Computed values

Al7BN8 in Cm, Mo on B's site, an ordered alloy by DD-RSH-CAM => zero phonon line (hole capture at charge 0) 3.72 eV, relaxation energy (hole capture at charge 0) 0.86 eV, mean phonon energy (hole capture at charge 0) 85 meV, lower bound on the Huang Rhys factor (hole capture at charge 0) 10.1, classical barrier to nonradiative capture (hole capture at charge 0) 2.38 eV, emission peak if radiative (hole capture at charge 0) 2.86 eV
cubic In4AsP3 in P-43m, Ta in an interstitial position (Ta_i), atomically ordered alloy by DD-RSH-CAM (remark: a lower state may be missing; this method missed its lab check on levels) => zero phonon line (hole capture at charge +2) 0.67 eV, relaxation energy (hole capture at charge +2) 0.42 eV, mean phonon energy (hole capture at charge +2) 19 meV, lower bound on the Huang Rhys factor (hole capture at charge +2) 22.0, classical barrier to nonradiative capture (hole capture at charge +2) 0.04 eV
magnesium oxide, Mg-site Au (AuMg) by r2SCAN with HSE06 band edges (remark: this method missed its lab check on levels) => zero phonon line (hole capture at charge -1) 3.58 eV, relaxation energy (hole capture at charge -1) 1.19 eV, mean phonon energy (hole capture at charge -1) 69 meV, lower bound on the Huang Rhys factor (hole capture at charge -1) 17.2, classical barrier to nonradiative capture (hole capture at charge -1) 1.20 eV, emission width at 300 K (hole capture at charge -1) 0.72 eV
monoclinic boron carbide in Cm, Ti in an interstitial position (Ti_i) by DD-RSH-CAM (remark: a lower state may be missing; this method missed its lab check on levels) => zero phonon line (hole capture at charge 0) 2.05 eV, relaxation energy (hole capture at charge 0) 0.71 eV, mean phonon energy (hole capture at charge 0) 62 meV, classical barrier to nonradiative capture (hole capture at charge 0) 0.64 eV, emission peak if radiative (hole capture at charge 0) 1.34 eV, emission width at 300 K (hole capture at charge 0) 0.54 eV
α-quartz silica, N in an interstitial position (N_i) by r2SCAN with HSE06 band edges (remark: a lower state may be missing) => zero phonon line (hole capture at charge -1) 4.73 eV, relaxation energy (hole capture at charge -1) 2.19 eV, mean phonon energy (hole capture at charge -1) 73 meV, classical barrier to nonradiative capture (hole capture at charge -1) 0.73 eV, emission width at 300 K (hole capture at charge -1) 1.00 eV
ZrO2 in Pca21, N on O's site, on the 4a site with 3 Zr + 1 O neighbours at a mean 2.23 Å by DD-RSH-CAM (remark: a charge may not be stable; this method missed its lab check on levels) => zero phonon line (electron capture at charge 0) 3.60 eV, relaxation energy (electron capture at charge 0) 1.28 eV, mean phonon energy (electron capture at charge 0) 56 meV, lower bound on the Huang Rhys factor (electron capture at charge 0) 23.0, classical barrier to nonradiative capture (electron capture at charge 0) 1.05 eV, emission peak if radiative (electron capture at charge 0) 2.32 eV
zinc-blende GaSb in F-43m, Zr on Ga's site by DD-RSH-CAM (remark: an unsure finite-size correction; this method missed its lab check on levels) => zero phonon line (hole capture at charge -1) 0.67 eV, relaxation energy (hole capture at charge -1) 0.06 eV, emission peak if radiative (hole capture at charge -1) 0.61 eV, emission width at 300 K (hole capture at charge -1) 0.14 eV
cristobalite-like germanium diselenide in I-42d, Ge-site Cr (CrGe) by DD-RSH-CAM (remark: this method missed its lab check on levels) => zero phonon line (hole capture at charge -2) 1.70 eV, relaxation energy (hole capture at charge -2) 0.46 eV, mean phonon energy (hole capture at charge -2) 21 meV, lower bound on the Huang Rhys factor (hole capture at charge -2) 21.9, classical barrier to nonradiative capture (hole capture at charge -2) 0.85 eV, emission peak if radiative (hole capture at charge -2) 1.25 eV
4H-silicon carbide, C-site H (HC), lattice site of multiplicity 2 and Wyckoff letter a, bonded to 4 Si, bond lengths averaging 1.89 Å by DD-RSH-CAM => zero phonon line (hole capture at charge 0) 2.12 eV, relaxation energy (hole capture at charge 0) 0.41 eV, mean phonon energy (hole capture at charge 0) 80 meV, lower bound on the Huang Rhys factor (hole capture at charge 0) 5.1, classical barrier to nonradiative capture (hole capture at charge 0) 1.79 eV, emission peak if radiative (hole capture at charge 0) 1.71 eV
Si2CN4 in Aea2, Al on Si's site by DD-RSH-CAM (remark: a lower state may be missing; this method missed its lab check on levels) => zero phonon line (electron capture at charge 0) 5.91 eV, relaxation energy (electron capture at charge 0) 0.70 eV, mean phonon energy (electron capture at charge 0) 93 meV, lower bound on the Huang Rhys factor (electron capture at charge 0) 7.5, classical barrier to nonradiative capture (electron capture at charge 0) 9.66 eV, emission peak if radiative (electron capture at charge 0) 5.21 eV
zinc blende aluminum phosphide, Al-site Ti (TiAl) by DD-RSH-CAM (remark: this method missed its lab check on levels) => zero phonon line (electron capture at charge +1) 1.60 eV, relaxation energy (electron capture at charge +1) 0.24 eV, mean phonon energy (electron capture at charge +1) 49 meV, lower bound on the Huang Rhys factor (electron capture at charge +1) 5.0, classical barrier to nonradiative capture (electron capture at charge +1) 1.89 eV, emission peak if radiative (electron capture at charge +1) 1.36 eV
orthorhombic hafnium oxide in Pca21, Hf-site C (CHf) by r2SCAN with HSE06 band edges (remark: a charge may not be stable) => zero phonon line (hole capture at charge -3) 4.77 eV, relaxation energy (hole capture at charge -3) 1.38 eV, mean phonon energy (hole capture at charge -3) 80 meV, classical barrier to nonradiative capture (hole capture at charge -3) 2.07 eV, emission width at 300 K (hole capture at charge -3) 0.82 eV